DFT results

orthorhombic BeSiN2 (space group Pna21), element: Be
functional: r2SCAN, harmonic
lowest zone-center optical phonon frequency from r2SCAN (imaginary modes shown as negative): 304 cm⁻¹
highest Γ-point phonon frequency without LO-TO splitting (r2SCAN): 953 cm⁻¹
r2SCAN frequency of the softest cell-doubling mode (imaginary shown as negative): 204 cm⁻¹
wavenumber of the largest imaginary mode at the r²SCAN level (written as negative, 0 if absent): 0 cm⁻¹
maximum phonon frequency (r2SCAN): 1105 cm⁻¹
mean vibrational frequency from the r²SCAN functional: 632 cm⁻¹

La2O2Te (space group #139)
functional: DFT (r2SCAN)
Debye average elastic wave velocity (v_m): 2.57 km/s
highest acoustic velocity v_max over all propagation directions: 4.92 km/s
speed of the slowest acoustic mode in its slowest direction: 1.84 km/s
longitudinal acoustic impedance of the polycrystalline aggregate: 27.9 MRayl
Cahill minimum thermal conductivity κ_min at room temperature: 0.59 W m⁻¹ K⁻¹

Pd6BTe2 (space group #189)
functional: DFT (PBE)
magnetization M: 0.00 μB per atom

scandium silver germanide (ScAgGe) (space group #186)
functional: BEEF-vdW
crystallographic density D_x: 6.43 g/cm3
electronic density of states at the Fermi level N(E_F): 0.18 per eV per atom

NaLiTe2O6 (space group R3)
functional: DFT (r2SCAN)
crystallographic density D_x: 5.05 g/cm3
energy relative to competing phases: 106 meV atom⁻¹
energy of cohesion: 3.78 eV atom⁻¹

platinum thorium oxide (PtThO) (space group #129)
functional: hybrid DFT (HSE06)
calculated E_gap: 0.29 eV

sodium copper sulfide (NaCu3S8) (space group #148)
functional: DFT (r2SCAN)
optical transmission window width above the lowest-energy plasmon: 0.00 eV
width of the hyperbolic energy window: 0.00 eV
CIELAB chroma C*_ab: 28
L*: 38
colour coordinate a*: 21
b* value: -18

barium copper telluride (BaCu3Te3) (space group #129)
functional: DFT (r2SCAN)
magnetization M: 0.00 μB per atom